Computed values

HSE06 hybrid DFT predicts that substitutional rhodium in Si (lowest-energy configuration for each charge state) has a ΔE$_{f}$ (q = 0) at a hydrostatic volume change ΔV/V$_{0}$ = -1.5% of -38 meV, a ΔE$_{f}$ (q = 0) at a hydrostatic volume change ΔV/V$_{0}$ = +1.5% of 35 meV, a formation energy relative to the unstrained crystal at -2% biaxial strain in the (001) plane, most stable orientation, defect charge 0 of -187 meV, a formation energy relative to the unstrained crystal at +2% biaxial strain in the (001) plane, most stable orientation, defect charge 0 of -33 meV, a change in defect formation energy at -1% strain under uniaxial stress along [110] for charge state 0, most favorable orientation of -45 meV and a change in defect formation energy at +1% strain under uniaxial stress along [110] for charge state 0, most favorable orientation of -54 meV.
HSE06 hybrid DFT predicts that a nickel interstitial defect in 4H-SiC (lowest-energy configuration for each charge state) (remark: not checked against measurements) has a formation enthalpy change ΔH$_{f}$ of the defect (q = +2, E$_{F}$ = E$_{VBM}$) at -1.5% hydrostatic volumetric strain of 166 meV, a formation enthalpy change ΔH$_{f}$ of the defect (q = +2, E$_{F}$ = E$_{VBM}$) at +1.5% hydrostatic volumetric strain of -159 meV, a change in defect formation energy at -2% biaxial strain in the (001) plane for charge state +2, with the Fermi level at the VBM of 652 meV, a change in defect formation energy at +2% biaxial strain in the (001) plane for charge state +2, with the Fermi level at the VBM of -258 meV, a ΔE$_{form}$ (-1% strain, uniaxial stress ∥ [100], q = +2, E$_{F}$ at VBM, most stable orientation) of 228 meV and a ΔE$_{form}$ (+1% strain, uniaxial stress ∥ [100], q = +2, E$_{F}$ at VBM, most stable orientation) of -19 meV.
HSE06 hybrid DFT gives interstitial B in monoclinic HfO2 (P21/c) (in its lowest form at each charge) (remark: not checked against measurements) a formation enthalpy change ΔH$_{f}$ of the defect (q = +3, E$_{F}$ = E$_{VBM}$) at -1.5% hydrostatic volumetric strain of 113 meV, a formation enthalpy change ΔH$_{f}$ of the defect (q = +3, E$_{F}$ = E$_{VBM}$) at +1.5% hydrostatic volumetric strain of -166 meV, a change in defect formation energy at -2% biaxial strain in the (001) plane for charge state +3, with the Fermi level at the VBM of -126 meV, a change in defect formation energy at +2% biaxial strain in the (001) plane for charge state +3, with the Fermi level at the VBM of -90 meV, a change in defect formation energy at -1% strain under uniaxial stress along [100], charge state +3, Fermi level at the VBM of -87 meV and a change in defect formation energy at +1% strain under uniaxial stress along [100], charge state +3, Fermi level at the VBM of 71 meV.